Calculated properties

tetragonal BaCaTi2O6 in #99, neutral Va_O (site 3 of 4), 30-site supercell by r2SCAN+rVV10 (remark: doubtful) => total spin moment m_s of the cell 0.125 Bohr magnetons, max. atomic spin moment m_s 0.088 Bohr magnetons
rhombohedral La2ScAlO6 in #148, neutral Va_O, 30-site supercell by DFT (PBE) => maximum host-atom displacement 0.215 Å
rhombohedral CuAl3 (11-20) in #166, film thickness 4.3 Å by DFT (PBEsol) (remark: doubtful: it includes the strain energy of another functional's geometry) => surface energy per unit area 1.37 J m⁻²
Hf3Si2 in P4/mbm by WC => density of electronic states g(E) within roughly 0.4 eV on either side of the Fermi level 0.666 states/eV per atom
alpha-Fe by DFT (PBE) => net magnetic moment μ 2.20 μB per atom [lab value: saturation moment per atom = 2.2 μB (bulk)]
trigonal TaWMoP3 in #156, neutral Ta_Mo, 24-atom simulation cell, with respect to the elemental phases by DFT (PBEsol) => ΔE_f -0.54 eV
cubic Ca3NbO4 in #221 by DFT (PBEsol) => calculated VBM–CBM gap 0.00 eV
hexagonal KSr2AsI2 in #187 by DFT (PBEsol) => calculated VBM–CBM gap 0.97 eV